Ca3Au2Bi2 (Cmmm), (111) surface by DFT-r2SCAN → surface energy 0.6 J/m^2
zinc chromium selenide ZnCr5Se8 (F-43m, #216), (100) surface plane by DFT-r2SCAN → surface energy 0.7 J/m^2
Mn-Co-Ga compound Mn5Co6Ga (P-3m1, #164), (01-12) surface plane by DFT-r2SCAN → surface energy 2.5 J/m^2
Sn2SeS (P21/m), (110) surface by r2SCAN+rVV10 → surface energy 0.4 J/m^2
Zr-Nb-Rh compound ZrNbRh6 (P63/mmc, #194), (10-10) surface plane by DFT-r2SCAN → surface energy 2.5 J/m^2
Ca3Ga2Si3O12 garnet, (110) surface plane by DFT-r2SCAN → surface energy 1.7 J/m^2
calcium scandium telluride CaSc2Te4 (P2/m, #10), (001) surface plane by DFT-r2SCAN → surface energy 0.5 J/m^2
Cu2B2SeS3 (C2, #5), (210) surface plane by r2SCAN+rVV10 → surface energy 0.6 J/m^2
NdBr2Cl (Pm, #6), (001) surface plane by r2SCAN+rVV10 → surface energy 0.2 J/m^2
NiTiTeO6 (P312, #149), (0001) surface plane by r2SCAN+U → surface energy 0.7 J/m^2
Pd-Ag compound Pd5Ag4 (I4/mmm, #139), (110) surface plane by DFT-r2SCAN → surface energy 1.3 J/m^2
strontium arsenide Sr3As4 (Fdd2, #43), (111) surface plane by DFT-r2SCAN → surface energy 0.6 J/m^2
cesium holmium cadmium telluride CsHoCdTe3 (Cmcm, #63), (010) surface plane by r2SCAN+rVV10 (remark: may be polar) → surface energy 0.6 J/m^2
cesium sodium phosphide CsNa2P (Pmmn, #59), (101) surface plane by DFT-r2SCAN → surface energy 0.3 J/m^2
zinc beryllium selenide ZnBe3Se4 (P-43m, #215), (331) surface plane by DFT-r2SCAN → surface energy 0.7 J/m^2
Ba3CaGa3 (P63/mmc), (10-10) surface by DFT-r2SCAN → surface energy 0.5 J/m^2